Calculated properties

Task: estimate the DD-PBE0 on HSE06 geometries result for Ag on Zn's site next to Mg on Zn's site in wurtzite ZnO in P63mc (charge 0, spin 1/2, about C1 symmetry).
Answer: net spin on all the Ag atoms 0.44 electrons, net spin on all the Mg atoms 0.00 electrons, net spin on all the O atoms 0.54 electrons and net spin on all the Zn atoms 0.02 electrons

Q: What does RPBE//rev-vdW-DF2 give for atomic I adsorbed on Si-terminated NbSi2(10-12) precovered with 7.8 CH3 per nm² (1.53 nm² cell) (remark: the same calculation in rev-vdW-DF2 missed its lab check on clean surfaces; the surface itself rearranges; may include a further rebuilding of the surface)?
A: The adsorption energy (negative if bound) is -1.96 eV and the change in adsorption energy from the clean surface (positive if weaker) is 0.30 eV.

Task: estimate the r²SCAN on r²SCAN+rVV10 geometries result for the reaction Si-H + H2 → Si-H + H2 of one molecule with one Si-H bond in SiN:H (Si-rich, amorphous, H content 13 at.%, model Si52N56H16) (at one 1.48 Å bond picked for a low product, with the attacked Si bonded to 2 H and 2 N, and the leaving H to 1 Si) (remark: the same calculation in r2SCAN+rVV10 missed its lab check on reaction energies; the glass is a bond-switching model; an exchange, so it measures only a rearrangement of the glass).
Answer: reaction energy (from the free gas and the empty glass, with the by-product removed to the gas, negative if favourable) 0.00 eV

Q: What does r²SCAN+rVV10 give for P dopant on the N sublattice at the (21-30)-plane 180° domain wall in wurtzite GaN (an IDB* with a kink every 2½ cells, whose step moves those kinks, charge 0, one defect per 87 Å² of wall)?
A: The shortest bond of P (at its best place at the wall) is 2.20 Å, the Bader charge of P (at its best place at the wall) is -1.12 e, the shortest bond of P (in its preferred domain) is 2.20 Å and the Bader charge of P (in its preferred domain) is -1.11 e.

Task: estimate the RPBE on r²SCAN geometries result for interstitial Sb in amorphous Ni55W45 (relaxed from the largest voids, mean over sites) (remark: the same calculation in r2SCAN missed its lab check; a learned potential made the glass; single hops understate the barrier to diffusion).
Answer: barrier of the easiest single hop 1.67 eV

Q: What does binary-encounter-Bethe (BEB) theory on G0W0 levels//ωB97X-D3(BJ) give for gaseous ReBr2 (name: rhenium dibromide) (remark: not checked against measurements)?
A: The peak total electron-impact ionization cross section is 14.6 Å² and the electron energy at the peak of the ionization cross section is 62 eV.

Task: estimate the r²SCAN+rVV10 result for the reaction Sb(CH3)3(g) → Sb(CH3)2* + CH3* (dissociative adsorption) at the two atoms of one dimer (bare Si and bare Si) on otherwise H-covered Si(001)-2×1 (2.36 nm² cell).
Answer: Sb-Si distance at the transition state (a bond that the reaction forms) 3.20 Å, C-Si distance at the transition state (a bond that the reaction forms) 2.15 Å and Sb-C distance at the transition state (a bond that the reaction breaks) 2.43 Å

Task: estimate the HSE06 ΔSCF on r²SCAN geometries result for a Ga atom (with a share of the trapped electrons; neighbours O at 1.86, 1.92 and 1.96 Å; nearest metal Zn at 2.44 Å; 3.38 Å from the defect) at interstitial H (charge -1; as a hydroxyl; nearest metals Zn at 2.2 Å, Zn at 2.3 Å, Ga at 2.4 Å, Ga at 2.5 Å and Zn at 2.6 Å) in amorphous Ga-Zn oxide (Ga:Zn = 1:1) (remark: not checked against measurements; a learned potential made the glass; metals trap two of the electrons; includes a lasting rearrangement of the glass; without the cell's charged background, about 0.2 eV higher per unit of positive charge).
Answer: core-level Ga 2p binding-energy shift (relative to its element's mean in the defect-free film) -0.48 eV

Q: What does r2SCAN give for a Cl interstitial (Cl_i) in zirconium disilicide (ZrSi2) in Cmcm (Cl takes a site of Si and pushes that atom out, under 1 bar of Cl2, if no compound forms) (remark: not checked against measurements)?
A: The log10 of the solubility in Cl atoms per host atom (100 °C) is -56.3, the log10 of the solubility in Cl atoms per host atom (400 °C) is -33.1 and the log10 of the solubility in Cl atoms per host atom (800 °C) is -22.2.

Task: estimate the r²SCAN+rVV10 result for the etch step (*O)3SiF + HF(g) + MeOH(g) → (*O)2SiF2 + *OH + CH3OH(g) (HF breaking the Si-O back bond, with MeOH as the proton's relay) on amorphous SiO2 with 4.1 OH per nm² (at the Si that starts bonded to F at 1.58, O at 1.60, O at 1.61 and O at 1.63 Å, whose 1.63 Å bond breaks, 1.45 nm² cell) (remark: one patch of a glass that a learned potential made; one site of one small amorphous model; the reference surface relaxed to a lower form; the surface is metastable, as it has a lower form).
Answer: length of the new Si-F bond in the product 1.58 Å and length of the new O-H bond in the product 0.97 Å

Task: estimate the RPBE//rev-vdW-DF2 result for the WOCl4 adsorbate on a tetragonal WSi2(112) slab with Si termination and a pre-existing W adlayer of 18.5 atoms nm⁻² (1.24 nm² cell) (remark: the same calculation in rev-vdW-DF2 missed its lab check on clean surfaces; an adsorbed state may be short-lived; it may split as it lands; the layer is metastable).
Answer: adsorption energy (negative if bound) -5.39 eV

Q: What does RPBE//rev-vdW-DF2 give for the decomposition of SiH3N(CH3)2* to N(CH3)2* + SiH3* on Si-covered Ru/Si-terminated RuSi(110) (CsCl structure type) at 14.4 Si/nm² (0.97 nm² cell) (remark: the reactant is unbound in this method, so this means little)?
A: The activation barrier from the adsorbed reactant is 0.64 eV.

Task: estimate the DD-PBE0 on r²SCAN+rVV10 geometries result for perovskite SrHfO3 with 1 In for Hf and 1 Nb for Hf in 8 formula units (lowest arrangement found, stress-free, space group P-1) (remark: not checked against measurements).
Answer: calculated band gap 4.82 eV

Task: estimate the r2SCAN result for a Zn atom (bonded to 4 O; 2.30 Å from the defect) at interstitial H (charge +1; as a hydroxyl; nearest metals Zn at 2.2 Å, Zn at 2.3 Å, Zn at 2.5 Å, Zn at 2.7 Å and Zn at 2.7 Å) in amorphous In-Zn oxide (In:Zn = 1:3) (remark: not checked against measurements; a learned potential made the glass; without the cell's charged background, about 0.2 eV higher per unit of positive charge; with the core hole its sign may differ).
Answer: initial-state Zn 1s binding-energy shift (relative to its element's mean in the defect-free film) -0.45 eV and initial-state Zn 1s binding-energy shift (relative to the same atom without the defect) 0.21 eV

Task: estimate the r²SCAN+rVV10 result for InMe3 adsorbed on bare WC(0001), ending in W (coverage 1.14 per nm², reacted: split into InCH3 (on W) and 2 × CH3 (on W), 2 In-C bonds opened).
Answer: nonlocal dispersion term of the adsorption energy -0.72 eV

Q: What does PBEsol on HSE06 geometries give for the complex formed by a Sr atom occupying a Hf lattice site and a Cu interstitial (Sr_Hf–Cu_i) in monoclinic hafnium oxide (charge +2, spin 1/2, about C1 symmetry, nucleus: Sr with 7 O at 2.28 to 2.53 Å, part of the defect, 2.37 Å from the atom with the most spin)?
A: The quadrupole coupling eQVzz/h of ⁸⁷Sr is -83.5 MHz and the net spin on the atom (in its Voronoi cell) is 0.019 electrons.

Q: What does r2SCAN give for an O atom (bonded to 1 In and 2 Ga; 3.94 Å from the defect) at an O vacancy holding one H (charge +1; as H on metal; the missing O was bonded to 3 Ga; nearest metals Ga at 1.9 Å, Ga at 1.9 Å, Ga at 2.6 Å, In at 3.2 Å and Ga at 3.3 Å) in amorphous indium gallium oxide with an atomic In:Ga ratio of 1:2 (remark: such values missed their lab check; a learned potential made the glass)?
A: The quadrupole coupling C_Q of ¹⁷O is 5.61 MHz and the field-gradient asymmetry η is 0.43.

Q: What does ωB97M-V//ωB97X-D3(BJ) give for the gas-phase dissociation of the weakly bound complex HfCl2(NH3)⁻ into HfCl(NH3) and Cl⁻ (remark: not checked against measurements)?
A: The dissociation energy at 0 K is 2.06 eV.

Q: What does HSE06 give for F on O's site next to La on Zr's site in ZrSiO4 in I41/amd (charge -1, spin 1/2, about Cs symmetry, nucleus: F with 1 Si at 1.65 Å, 1 Zr at 2.38 Å and 1 La at 2.54 Å, part of the defect, 2.38 Å from the atom with the most spin) (remark: this charge is never the stable one; in a test radical the isotropic part was over 25% off the all-electron value)?
A: The principal ¹⁹F hyperfine value (smallest in size) is 13.7 MHz, the principal ¹⁹F hyperfine value (middle in size) is -18.4 MHz, the principal ¹⁹F hyperfine value (largest in size) is -23.6 MHz and the core-polarization part of the isotropic ¹⁹F hyperfine coupling is -6.01 MHz.

Task: estimate the CCSD(T)//ωB97X-D3(BJ) result for bond scission in a free CoCl(CO)3 molecule to form CoCl(CO)2 and CO (remark: not checked against measurements; some of this molecule's thresholds have a large triples correction; a ground state's spin is unsure).
Answer: bond dissociation energy at 0 K 1.05 eV

Q: What does r²SCAN+rVV10 give for the band of the skeletal bend at Ru bonded to C and 9 Ru (mixed with the skeletal bend at CH2 bonded to C and three Ru; antisymmetric Ru-C stretch of CH2 bonded to C and three Ru; one mode per cell) at the reacting site before the step Et* → CH2=CH2* + H* (earlier: Et is adsorbed alone) on clean (0001) surface of ruthenium (1.0 nm² cell) (remark: such values missed their lab check in r2SCAN+rVV10)?
A: The harmonic wavenumber is 314 cm-1 and the harmonic wavenumber with D in place of H is 268 cm-1.

Task: estimate the r2SCAN result for an additional Br atom in a-Ta36Si14N50 (in one cell, at the most stable site, with nearby atoms Ta 2.60, Ta 2.65, Ta 2.75, N 2.82, Ta 2.91, N 2.92, N 2.93, N 2.99 Å away) (remark: a most stable site has a host atom moved to another place, and a lower one may have been missed; a learned potential made the glass).
Answer: Bader charge of Br -0.61 e, rough partial volume of Br 21.0 Å³ and largest displacement of a host atom (one of N) 2.57 Å

Q: What does HSE06 give for a-Al2O3/a-SiO2 interface with a nearby oxygen vacancy (5.2 Å into the amorphous Al2O3 from interface 1, total charge 0, reaction: among the atoms of the O vacancy + H2, a step that breaks Al-O, Al-H, Al-H, Al-O, Al-H and Al-O and forms Al-O, Al-O, Al-O and Al-H) (remark: one path at one site in one model; a more direct path may be much lower; not checked against measurements)?
A: The forward barrier is 0.58 eV.

Task: estimate the PBEsol result for diffusion of silicon along the Σ5 (210)[001] symmetrical tilt grain boundary in body-centered cubic tungsten (remark: the same calculation in r2SCAN missed its lab check).
Answer: migration barrier of the Si interstitial or interstitialcy (along [1-20]) 2.29 eV

Task: estimate the r²SCAN+rVV10 on r²SCAN geometries result for cleavage along the (10-10) plane of Ti2AlN in P63/mmc (MAX-phase structure, a corrugated cut whose sides interlock by 0.86 Å, with Al outermost on both sides) (remark: not checked against measurements).
Answer: relaxed work of separation (both faces together, in the 1×1 cell) 4.23 J/m²

Task: estimate the r2SCAN result for an O atom (bonded to 4 In; 3.11 Å from the defect) at interstitial H (charge -1; as H on metal; nearest metals Zn at 1.8 Å, In at 1.9 Å, Ga at 2.6 Å, Ga at 3.0 Å and In at 3.0 Å) in non-crystalline In–Ga–Zn oxide with [In]:[Ga]:[Zn] = 3:2:1 (remark: such values missed their lab check; a learned potential made the glass; usually not the lowest form at this charge).
Answer: quadrupole coupling C_Q of ¹⁷O 2.47 MHz and field-gradient asymmetry η 0.35

Task: estimate the LC-ωPBE-D3(BJ)/SMD//B3LYP-D4 result for the SiH(CH3)2(OSiH3) + H2O reaction yielding SiH(OH)(CH3)2 + SiH3(OH) in water (undissociated molecules at 1 mol/L in pure water, no explicit solvent) (remark: checked against only a few measurements).
Answer: Gibbs energy of reaction at 25 °C 9.1 kJ/mol

Q: What does HSE06 give for the complex formed by a Hf atom occupying an Y lattice site and a N atom occupying an O lattice site (Hf_Y–N_O) in cubic yttrium oxide (charge -1, spin 1/2, on the Y site with 6 O at a mean 2.28 Å, about C1 symmetry, nucleus: Y with 6 O at 2.25 to 2.38 Å, 3.8 Å from the atom with the most spin)?
A: The net spin on the atom (in its Voronoi cell) is 0.129 electrons, the net s spin on the atom (in its PAW sphere) is 0.005 electrons, the net p spin on the atom (in its PAW sphere) is 0.019 electrons, the net d spin on the atom (in its PAW sphere) is 0.060 electrons and the net f spin on the atom (in its PAW sphere) is 0.004 electrons.

Q: What does HSE06 give for an Er atom occupying an Al lattice site (Er_Al) in alpha-aluminum fluoride (remark: this charge state isn't settled)?
A: The distance from the Er atom to its nearest neighbour, F (charge 0) is 2.10 Å and the displacement of the Er atom from the lattice site (charge 0) is 0.00 Å.

Task: estimate the PBEsol result for Pd diffusion in fcc Cu (bulk) (remark: the same calculation in r2SCAN missed its lab check).
Answer: migration barrier of the pair of substitutional Pd and a vacancy on Cu sites 0.98 eV

Q: What does RPBE//r²SCAN+rVV10 give for the reaction NH3(g) + CH3* → NH2* + CH4(g) (exchange with a surface group; the molecule's H atom bonds to the surface group's C atom, and the rest of the molecule stays on the surface) at a surface Ga atom on −1.5% in-plane-strained GaN(10-10) with no spectator adsorbates (a neighbouring N bears H, 1.28 nm² cell) (remark: not checked against measurements)?
A: The adsorption energy before reaction (negative if bound) is -1.02 eV, the reaction energy (from the separated reactants to the separated products) is -0.41 eV, the reaction energy (from the separated reactants to the adsorbed products, before desorption) is -0.26 eV and the desorption energy of the gaseous product is -0.15 eV.

Task: estimate the r²SCAN on HSE06 geometries result for the complex formed by a Ga atom occupying a Ge lattice site and a Si atom occupying a Ge lattice site (Ga_Ge–Si_Ge) in rutile germanium dioxide in P42/mnm (charge 0, spin 1/2, about Cs symmetry, nucleus: O with 1 Si at 1.84 Å, 1 Ge at 2.05 Å and 1 Ga at 2.08 Å, with the most spin).
Answer: quadrupole coupling eQVzz/h of ¹⁷O -4.12 MHz and net spin on the atom (in its Voronoi cell) 0.490 electrons